Computed values

Q: What does WC give for the (110) surface of VMn [Pm-3m] (4.1 Å film) (remark: doubtful: it includes the strain energy of another functional's geometry)?
A: The surface energy σ is 3.22 J/m^2.

Task: estimate the PBE+D3(BJ) result for a neutral interstitial H atom in ordered Hf0.75Zr0.25S2 [P-3m1] (36-atom cell, from the pure elements).
Answer: formation energy E_f 0.76 eV

Q: What does SevenNet-0 (machine-learned potential) give for a freestanding sheet of ordered Sn0.5Ge0.5BiSbTe4?
A: The E_f is -0.22 eV atom⁻¹.

Q: What does GGA-PBEsol give for Co2PtSi6 [P-3m1]?
A: The lattice constant a is 3.797 Å, the lattice parameter c is 9.773 Å, the density is 6.552 g/cm^3, the mean NN distance is 2.292 Å and the minimum interatomic distance is 2.239 Å.

Q: What does GGA-PBE give for the (11-20) surface of CdHg2STe2 [P3m1] (4.5 Å film)?
A: The surface energy σ is 0.09 J/m^2.

Q: What does GGA-PBEsol give for a Zn-for-Si substitution (next to 2 Hf, 6 Si and 4 Ti) in ordered Hf0.25Ti0.75Si2 [C2] (1 in 24)?
A: The mean density of states in a window of roughly ±0.4 eV centred on E_F is 0.263 states/eV per atom.

Q: What does WC give for Pb substituting for Ta in TaNbC [P3m1] (25% Pb)?
A: The mean density of states in a window of roughly ±0.4 eV centred on E_F is 0.406 states/eV per atom.

Q: What does GGA-PBE give for the (110) surface of Cs2HgO2 [I4/mmm] (9.6 Å film)?
A: The calculated smallest direct gap is 2.136 eV.